Calculated properties

| compound | space group | system | theory | remark | result | measured |
|---|---|---|---|---|---|---|
| Al5BN3As3 | P3m1 | Se substituting for As (site 3 of 3), 1 in 12 | LDA | doubtful: it includes the strain energy of another functional's geometry | substitutional energy -0.33 eV | - |
| orthorhombic KPbF2Br | Cmcm, orthorhombic | (1 1 0)-oriented surface, 10.8 Å thick layer | LDA | doubtful: it includes the strain energy of another functional's geometry | γ_surf 0.31 J/m2 | - |
| hexagonal SrCuP | P-6m2, hexagonal | (11-20)-oriented surface, 18.2 Å thick layer | PBEsol | - | γ_surf 1.03 J/m2 | - |
| monoclinic Ga6P5Sb | Cm, monoclinic | substitutional indium impurity at the gallium site (site 1 of 4), site fraction 1/18 | PBEsol+D3(BJ) | doubtful: it includes the strain energy of another functional's geometry | substitutional energy 0.38 eV | - |
| Cu3Ge | Pm-3m | (111) surface, 14.8 Å film | HISS | - | workfunction 4.83 eV | Cu3Ge (ε1, orthorhombic, Pmmn): work function 4.47 eV (film, epitaxial on c-plane sapphire, average, calibrated against HOPG, KPFM) |
| trigonal MnFe4Co | P3m1, trigonal | - | PBEsol+DMFT | - | highest long-lived on-site d-electron moment in the paramagnetic (PM) phase 0.450 μ_B; largest instantaneous d-shell magnetic moment 2.035 μ_B; mass enhancement m*/m 1.566 | - |
| rhombohedral La2ZnPtO6 | R-3, rhombohedral | (11-20)-oriented surface, 11.4 Å thick layer | vdW-DF3-opt1 | - | IP 5.64 eV | - |
| monoclinic Hf2TiGeO8 | P2/m, monoclinic | neutral oxygen-site vacancy (next to 2 Hf and 1 Ti), calculated in a cell of 24 atoms | HSE06 | - | mean radial shift ⟨Δr⟩ of the defect's first neighbours (negative if inward) -0.032 angstrom; maximum atomic displacement in the host lattice 0.153 angstrom | - |
| NbCo2 | Fd-3m | Ru substituting for Nb, 1 in 8 | r2SCAN | - | spin polarization P close to the Fermi level -14.04 %; largest local magnetic moment (spin contribution) 1.834 μ_B | - |
| cubic Rb2NaHgF6 | Fm-3m, cubic | substitutional oxygen impurity at the fluorine site, site fraction 1/24 | r2SCAN | doubtful: the cells may differ in a second way, such as a distortion that only some of them made, so their differences needn't come from the stated change | N(E) within ~0.4 eV of EF 0.502 states/eV per atom | - |
| tetragonal ZrMn2B2 | I4/mmm, tetragonal | (1 0 0)-oriented surface, 8.4 Å thick layer | PBEsol | - | net spin moment 0.56 μ_B/atom | - |
| monoclinic Rb2Te5 | C2/m, monoclinic | (1 1 0)-oriented surface, 6.7 Å thick layer | HSE06 | - | calculated bandgap energy 1.76 eV | - |
| Mg6Sc11MnSi12 | Amm2 | - | r2SCAN | - | unit cell dimension a 11.72 angstrom; b-axis length 9.739 angstrom; lattice constant c 9.693 angstrom | - |
| trigonal Mg2Ge | P31m, trigonal | neutral germanium-site vacancy (site 2 of 2), calculated in a cell of 27 atoms | HISS | - | N(E) within ~0.4 eV of EF 0.215 states/eV per atom | - |
| monoclinic Fe3Co3PdNi9 | Pm, monoclinic | neutral nickel-site vacancy (site 4 of 9), 32-site supercell, all Δμ = 0 relative to the elemental phases | HSE06 | doubtful: it includes the strain energy of another functional's geometry | formation energy E_f 1.17 eV | - |
| monoclinic Nb3WMo6 | P21/m, monoclinic | (0 1 0)-oriented surface, 8.9 Å thick layer | HSE12s | - | calculated bandgap energy 0.00 eV | - |